DFT results

Ru in P63/mmc, Mn-Mn pair (Mn on Ru's site), 96-site supercell, 2.71 Å apart, on lattice sites 2.71 Å apart, sharing 4 host neighbours, antiparallel moments / DFT-r2SCAN (remark: not checked against measurements; the functionals find different magnetic states; this functional magnetizes the host in some of these cells, perhaps spuriously) / energy of another magnetic state above this one (with parallel moments): 0.098 eV